Crystal & Space group & Functional & Remark & Result & lab value \\
\hline
Ni(NO$_3$)$_2$·2H$_2$O & P2$_1$/c, #14 & HSE06 & - & high-frequency dielectric constant ε$_∞$ 2.58; refraction index 1.60; birefringence Δn 0.157; below-bandgap Fresnel reflectance 0.054; clamped-ion polarisability 11.2 Å³ per formula unit & - \\
Ba$_3$BiP & Pnma, #62 & HSE06 & - & high-frequency dielectric constant ε$_∞$ 7.65; refraction index 2.76; birefringence Δn 0.085; below-bandgap Fresnel reflectance 0.220; clamped-ion polarisability 35.5 Å³ per formula unit & - \\
KFe$_2$Mo$_2$O$_{10}$H$_3$ & C2/m, #12 & r²SCAN+U and HSE06 & has imaginary modes & high-frequency dielectric constant ε$_∞$ 3.28; refraction index 1.81; birefringence Δn 0.103; below-bandgap Fresnel reflectance 0.083; clamped-ion polarisability 23.0 Å³ per formula unit; frequency of the highest polar LO mode 3585 1/cm & - \\
WO$_3$ & P2$_1$/c, #14 & HSE06 & - & high-frequency dielectric constant ε$_∞$ 4.80; refraction index 2.19; birefringence Δn 0.226; below-bandgap Fresnel reflectance 0.139; clamped-ion polarisability 7.31 Å³ per formula unit & WO3 (phase not stated): electronic permittivity 5 (298 K, evaporated film), refractive index 2.2 (film, at 500 nm, effective index, CVD at 400 C on Si(111), as-deposited, ellipsometry) \\